Calculations on the band of the Mo-N stretch of N bonded to Mo and Si (mixed with the Si-N stretch of N bonded to Mo and Si; twist of NH2 bonded to two Si; one mode per cell) at the reacting site before the step N-MoCl4* + NH3 → N-MoCl3(NH2)* + HCl (earlier: MoCl5 binds at N-H and loses Cl as HCl; one surface proton had also moved) on β-Si3N4(0001) covered with NH2 (6.0 nm⁻²) and NH (6.0 nm⁻²) (A_cell = 1.5 nm²) with rev-vdW-DF2 (remark: not checked against measurements) yield an infrared intensity (per cell, field normal to the surface) of 180 km/mol.
Calculations on the reaction Rh(chd)* + O* → Rh(cyclo[CH2CHCHCHCHCH])* + OH* on Rh(100) (chd: 1,3-cyclohexadiene) with optB88-vdW//rev-vdW-DF2 (remark: the same calculation in rev-vdW-DF2 missed its lab check; a lower path, on which other bonds change too, may exist) yield an activation barrier from the separately adsorbed reactants of 1.00 eV.
Calculations on an O atom (bonded to 1 In, 1 Ga and 2 Zn; 3.07 Å from the defect) at an O vacancy holding one H (charge +1; as H on metal; the missing O was bonded to 2 In and 1 Ga; nearest metals In at 1.9 Å, In at 2.1 Å, Ga at 2.8 Å, Zn at 3.3 Å and Ga at 3.4 Å) in amorphous oxide with a metal composition of In:Ga:Zn = 1:3:2 with r2SCAN (remark: such values missed their lab check; a learned potential made the glass; the sign means little, as η is near 1) yield a quadrupole coupling C_Q of ¹⁷O of -3.04 MHz and a field-gradient asymmetry η of 0.99.
With ωB97M-V/SMD//B3LYP-D4, we obtain for the aqueous reaction HCl + Al(OH)2(NH2)(H2O) → NH3 + AlCl(OH)2(H2O) (undissociated molecules at 1 mol/L in pure water, no explicit solvent) (remark: checked against only a few measurements) a Gibbs energy of reaction at 25 °C of -12.5 kJ/mol and an electronic energy of reaction of -13.3 kJ/mol.
Calculations on an F atom (bonded to W, and to Hf of the surface; F-W 2.15 Å, F-surface Hf 2.13 Å) of intact adsorbed WF6 on bare monoclinic-phase HfO2 (001) substrate (adsorbed at an areal density of 0.95/nm²) with r2SCAN ΔSCF on r2SCAN+rVV10 geometries (remark: its lab check passed, but had no case like this; the surface is metastable, as it has a lower form; at best metastable, as a reacted form is lower; a bond of the surface opens) yield a core-level F 1s binding energy (from the vacuum level of the adsorbate-free surface, calibrated to one measured line) of 691.23 eV.
Calculations on an H atom (neighbours Ga at 1.55 Å (which has 4 O); nearest O at 2.52 and 2.56 Å) at an O vacancy with one H 3.0 Å away (charge 0; as H on metal; the missing O was bonded to 3 Ga; the metals nearest to the vacant site are Ga at 1.2 Å, Ga at 1.8 Å, Ga at 2.5 Å, Ga at 3.1 Å and Ga at 3.2 Å) in amorphous Ga2O3 with LAK on r2SCAN geometries (remark: not checked against measurements; a learned potential made the glass; this form is never the stable one in HSE06) yield an isotropic ¹H hyperfine coupling of 16.3 MHz, a principal ¹H hyperfine value (smallest in size) of 14.1 MHz, a principal ¹H hyperfine value (middle in size) of 15.3 MHz and a principal ¹H hyperfine value (largest in size) of 19.7 MHz.
With HSE06, we obtain for interstitial Na in galena (lead sulfide) (Δμ_i = 0 for all elements, relative to the elemental phases) (remark: a lower state may be missing; not checked against measurements) a formation energy with Fermi level in mid gap of -0.02 eV, a most stable charge with Fermi level in mid gap of 1 e and a formation energy with Fermi level at valence band top (charge +1) of -0.42 eV.
Calculations on a-In-Mg-Zn-O (In:Mg:Zn = 3:1:2) containing an H_i defect with r2SCAN (remark: a learned potential made the glass; not checked against measurements; some of its traps are shallow in r2SCAN, and may ionise in a larger cell) yield a standard deviation over sites of the energy as a hydroxyl beside two trapped electrons less that as a hydride (charge -1) of 0.38 eV.